Computed values

Formula & Symmetry & Case & Method & Change of the cell's net moment with one Zn atom added [μB] \\
\hline
ScTaN$_{2}$ & P6$_{3}$/mmc & interstitial Zn atom ($\mathrm{Zn_{i}}$) & r2SCAN & 0.00 \\
MgRuO$_{4}$ & P2/c & interstitial Zn atom ($\mathrm{Zn_{i}}$) & r2SCAN & 0.91 \\
Fe$_{2}$Co$_{3}$ & I4/mmm & interstitial Zn atom ($\mathrm{Zn_{i}}$) & r2SCAN & 0.10 \\
SrNb$_{4}$O$_{6}$ & P4/mmm & interstitial Zn atom ($\mathrm{Zn_{i}}$) & r2SCAN & 0.00 \\